DFT results

Calculations on SmAsO4 in I41/a with HSE06 yield a mean atomic volume of 12.3 Å^3/atom.
Calculations on the (101) surface of SrPrCuSe3 in Pnma with r²SCAN+rVV10 (remark: 4f levels left out) yield an E_vac − E_VBM of 4.91 eV.
Calculations on Cd4RbP3 in No. 166 with HSE06 yield a calculated direct band gap of 0.60 eV.
Calculations on Fe3W2P in No. 194 with PBEsol yield a rigidity modulus of 111 GPa and a Young's modulus of 295 GPa.
With r2SCAN, we obtain for a (010)-oriented surface of lutetium orthotantalate in No. 13 an E_vac − E_VBM of 7.98 eV.
With r2SCAN, we obtain for a (100)-oriented surface of HgAg2GeS4 in No. 33 a surface energy σ of 0.19 J/m2.
With r2SCAN, we obtain for a (102)-oriented surface of AlPd5Sb in No. 62 a work function Φ of 4.64 eV.
With r²SCAN, from the optical spectrum, we obtain for RhPrCa2 in No. 62 a free-carrier plasma frequency ω_p of 1.71 eV.
With Boltzmann equation in r²SCAN, we obtain for yttrium monoaluminate perovskite a relative coherence contribution to the lattice thermal conductivity at 300 K (BTE, r2SCAN) of 5.36 %, a κ_ph anisotropy ratio (max/min, 300 K, r2SCAN-BTE) of 1.26, a lowest directional κ_L at 300 K (r2SCAN, phonon BTE) of 9.74 W/(m·K), a mean relative phonon linewidth at 300 K (BTE, r2SCAN) of 1.53 % and a r²SCAN-calculated mean κ_ph at 300 K of 11.29 W/(m·K). In the lab, it shows a thermal conductivity of 11 W/(m K) (orthorhombic).
With r2SCAN, we obtain for Hf3CS3 in P21/m a net spin moment of 0.00 Bohr magnetons per atom.
With r2SCAN, we obtain for Mg2Cu3SbO6 in No. 167 a r2SCAN-calculated ε_inf of 4.87.
Calculations on tetragonal silver gallium disulfide with r²SCAN+rVV10 yield a theoretical density of 4.73 g/cm³, an energy above the lowest-energy combination of other phases of -61 meV atom⁻¹ and an energy of cohesion of 3.71 eV per atom. Experiment gives it a density of 4.7 g/cm³ (chalcopyrite, 298 K).